DFT results

At the PBEsol on HSE06 geometries level, a Ca–N defect pair (Ca_Zr–N_O) in m-zirconium dioxide (charge +2, spin 1/2, on the O site with 3 Zr at a mean 2.09 Å, about C1 symmetry, nucleus: Zr with 7 O at 2.04 to 2.49 Å, 3.41 Å from the atom with the most spin) (remark: the isotropic part is numerically unsure by about 3 MHz; the isotropic part lacks core polarization) shows an isotropic hyperfine parameter a for zirconium-91 of -8.76 MHz.